Calculated properties

4H-silicon carbide, boron–phosphorus defect pair (B_{C}–P_{Si}), 4H polytype, charge +1, spin 1/2, on the quasi-cubic site of C and the quasi-cubic site of Si, about C1 symmetry, nucleus: B with 1 P at 1.87 Å and 3 Si at 1.95 to 2.02 Å, part of the defect and with the most spin
functional: PBEsol on HSE06 geometries
isotropic ¹¹B hyperfine coupling a: 8.12 MHz
axial ¹¹B hyperfine coupling b (A∥ = a + 2b): 14.4 MHz
quadrupole coupling eQVzz/h of ¹¹B: 0.91 MHz
net spin on the atom (in its Voronoi cell): 0.207 electrons

surface-hydroxylated anatase TiO2(001) (4.7 OH_t/nm²), C atom (in C12H30N3Ti; bonded to 2 H, N and C; one of 6 alike) of the adsorbed product of the step O-H* + Ti(NEt2)4 → O-Ti(NEt2)3* + HNEt2, coverage = 0.78/nm2
functional: HSE06 ΔSCF on r2SCAN+rVV10 geometries
remark: its lab check passed, but had no case like this; the real surface's full reconstruction is left out; the product may have lower forms
core-level C 1s binding energy (from the vacuum level of the adsorbate-free surface, calibrated to one measured line): 290.69 eV